DFT-HSE06 predicts that AgZn2InPo4 [I-42m] has a theoretical least direct gap of 0.08 eV. r²SCAN+rVV10 predicts that monoclinic RbYAs4O12 [C2/c] has a net moment of 0.00 μB/atom. DFT-HSE06 predicts that rhombohedral HgSn(BO3)2 [R-3] has a theoretical least direct gap of 3.82 eV, a theoretical band gap with spin-orbit coupling of 3.48 eV, a density of 6.57 g/cm³ and an energy above competing phases of 26 meV/atom. DFT-HSE06 predicts that tetragonal Cu2BeSiTe4 [I-4] has a theoretical band gap of 1.34 eV.